{"compound": "Hf4 Ir3 Mn1", "space_group": "I4/mmm", "method": "DFT (r2SCAN)", "plasma energy ħω_p [eV]": 3.95, "root-mean-square Fermi velocity [×10⁵ m/s]": 4.80, "figure of merit ρ0λ [×10⁻¹⁶ Ω m²]": 15.7, "lowest plasma frequency ωp [eV]": 3.60, "maximum Drude plasma frequency [eV]": 4.57, "figure of merit ρλ along the optimal transport axis [×10⁻¹⁶ Ω m²]": 11.2}
{"compound": "P1 Pd6 Sb2", "space_group": "P-62m", "method": "DFT (r2SCAN)", "volume-normalized absorption cross section of a small nanosphere in water (400–700 nm) [μm²/μm³]": 18, "volume-normalized absorption cross section of a small nanosphere in water (700–1350 nm) [μm²/μm³]": 5.9}